DFT results

C₂TeTm₂ [C2/m], temperature: 300 by r²SCAN+rVV10 → r2SCAN BTE 4ph share of heat-carrying phonon scattering at room temperature 12.8 %, phonon mean-free-path at a normalised accumulated thermal conductivity of 0.5 at room temperature (Peierls–Boltzmann equation, r²SCAN) 23.3 nm, increase in lattice thermal conductivity on isotopic purification at room temperature (dispersion-corrected r2SCAN) 2.33 %
InTe₂Y₃ [C2/m], temperature: 300 by r²SCAN+rVV10 → r2SCAN BTE 4ph share of heat-carrying phonon scattering at room temperature 9.6 %, phonon mean-free-path at a normalised accumulated thermal conductivity of 0.5 at room temperature (Peierls–Boltzmann equation, r²SCAN) 29.0 nm
NiO₄Te [P2/c], temperature: 300 by r²SCAN → r2SCAN BTE 4ph share of heat-carrying phonon scattering at room temperature 2.9 %, phonon mean-free-path at a normalised accumulated thermal conductivity of 0.5 at room temperature (Peierls–Boltzmann equation, r²SCAN) 60.4 nm
ordered Sc₃.₅In₁.₅N [I4/mmm], temperature: 300, grain: 20 by r²SCAN → r2SCAN BTE 4ph share of heat-carrying phonon scattering at room temperature 5.2 %, phonon mean-free-path at a normalised accumulated thermal conductivity of 0.5 at room temperature (Peierls–Boltzmann equation, r²SCAN) 58.6 nm
permingeatite (Cu₃SbSe₄), temperature: 300 by r²SCAN+rVV10 → r2SCAN BTE 4ph share of heat-carrying phonon scattering at room temperature 15.3 %, phonon mean-free-path at a normalised accumulated thermal conductivity of 0.5 at room temperature (Peierls–Boltzmann equation, r²SCAN) 77.2 nm
Ca₃GdTe₄ [R-3m], temperature: 300 by r²SCAN → r2SCAN BTE 4ph share of heat-carrying phonon scattering at room temperature 11.9 %, phonon mean-free-path at a normalised accumulated thermal conductivity of 0.5 at room temperature (Peierls–Boltzmann equation, r²SCAN) 51.7 nm
IrMnO₄ [Cmmm], temperature: 300 by r²SCAN → r2SCAN BTE 4ph share of heat-carrying phonon scattering at room temperature 3.0 %, phonon mean-free-path at a normalised accumulated thermal conductivity of 0.5 at room temperature (Peierls–Boltzmann equation, r²SCAN) 66.1 nm
Ca₃Ge₃O₁₂V₂ [Ia-3d] by r²SCAN → r2SCAN BTE 4ph share of heat-carrying phonon scattering at room temperature 4.0 %